Calculated properties

Compound & Space group & Case & Theory & Result \\
\hline
In3Al2P5 & R3m & -3% biaxial strain in the (11-20) plane & PBEsol & effective mass of electrons 0.40 mₑ \\
Mg4SSe3 & Amm2 & +1.2% biaxial strain in the (001) plane & r2SCAN & calculated direct band gap 3.268 eV \\
V2Ti3Si4 & P21/c & - & PET-OMat-S (machine-learned potential) & V/N 14.5 Å^3/atom \\
uranium gold antimonide (UAuSb₂) & P4/nmm & biaxial ε∥ = +1%, (001) plane & PBEsol & average DOS within approximately ±0.4 eV of the Fermi level 1.674 states/eV per atom; E(ε) − E(0) 2.296 meV/atom; direction-averaged in-plane stress σip (positive for tension) 1.478 GPa \\